Calculated properties

compound	system	method	remark	result
atomic O adsorbed on bare α-quartz SiO2(0001), closed by siloxane bridges	θ = 0.70 nm⁻²	HSE06-D3//r2SCAN+rVV10	not checked against measurements	adsorbate binding energy E_b (more negative = stronger binding) -0.06 eV; ΔE_ads relative to ½ O2(g) 2.65 eV
amorphous indium-gallium oxide (1:1 In:Ga)	Ga atom (bonded to 4 O at 1.80 to 1.91 Å) (the higher in coupling of 2 such), defect-free quenched configuration #1	r²SCAN	such values missed their lab check; a learned potential made the glass	C_Q(⁷¹Ga) -16.9 MHz; quadrupole asymmetry parameter η 0.50